crystal	symmetry	functional	result
YPd3Au2	Cmmm	r²SCAN	real part of the dielectric constant at a wavelength of 633 nm 2.9; dielectric loss factor ε″ at 633 nm wavelength 17
Fe3Pt	R-3m, #166	r²SCAN	hyperbolic bandwidth 0.00 eV; interband ε2 averaged over 800–2500 nm 30
Ba3SrTa2O9	P63/mmc	r²SCAN	m*_DOS (electrons) 2.7 m_0; Nc at 300 K 1.1e+20 per cm³; CB1–CB2 separation 0.00 eV; effective mass (holes) 3.3 m_0; valence-band density-of-states effective mass 3.7 m_0; effective density of states in the valence band at 300 K 1.8e+20 per cm³
RbBiHgTe3	Cmcm, #63	r2SCAN+rVV10	DOS-weighted average of E − E_VBM over occupied Hg 5d states -6.67 eV; electron occupation of the 5s subshell per tellurium atom 1.9; DOS-weighted average of E − E_VBM over occupied Te 5s states -10.35 eV; electron occupation of the 5p subshell per tellurium atom 4.7; DOS-weighted average of E − E_VBM over occupied Te 5p states -1.63 eV